{"compound": "Ni(O2)2F2", "space_group": "Pca21", "method": "r2SCAN+rVV10", "volume [Å³ per atom]": 12.8}
{"compound": "Cd2GeI6", "space_group": "#166", "method": "r2SCAN+rVV10 shifted to the HSE06 gap", "refractive index at 589 nm (across c)": 2.66, "refractive index at 589 nm (along c)": 2.55}
{"compound": "Gd3IO8", "space_group": "#63", "method": "r²SCAN", "energy above hull [meV/atom]": 0.0, "cohesive energy [eV/atom]": 5.58, "density [g/cm³]": 7.83, "formation energy with spin-orbit coupling [eV/atom]": -2.564}
{"compound": "La2CoNi3Sb4", "space_group": "#115", "method": "r²SCAN", "net magnetic moment [μB per atom]": 0.00}